Simulation summary

aqueous [Ce(C3H2O4)2(H2O)4]⁻, square antiprismatic, doublet, ligand bound by 4 carboxyl O; ligand, in any protonation state: malonate by ωB97M-V/SMD//B3LYP-D4 with no outer waters → intrinsic atomic orbital (IAO) charge of the Ce atom 1.39 e, mean intrinsic atomic orbital charge per malonate ligand -1.46 e, IAO group charge averaged over the water ligands 0.13 e, most positive IAO partial charge among the hydrogen atoms 0.426 e, Nα − Nβ on Ce 1.00
aqueous [Ce(H2PO2)(H2O)7]²⁺, dodecahedral, doublet, ligand bound by 1 O; ligand, in any protonation state: hypophosphite by ωB97M-V/SMD//B3LYP-D4 with no outer waters → intrinsic atomic orbital (IAO) charge of the Ce atom 1.52 e, intrinsic atomic orbital (IAO) charge of the H2PO2 ligand -0.58 e, IAO group charge averaged over the water ligands 0.15 e, most positive IAO partial charge among the hydrogen atoms 0.431 e, Nα − Nβ on Ce 1.01
[Ce(C2H3O2)3(H2O)4] (solvent: water), distorted tricapped trigonal prismatic, doublet, ligand bound by 5 carboxyl O; ligand, in any protonation state: acetate by ωB97M-V/SMD//B3LYP-D4 with no outer waters → intrinsic atomic orbital (IAO) charge of the Ce atom 1.38 e, mean intrinsic atomic orbital charge per acetate ligand -0.62 e, IAO group charge averaged over the water ligands 0.12 e, most positive IAO partial charge among the hydrogen atoms 0.424 e, Nα − Nβ on Ce 1.01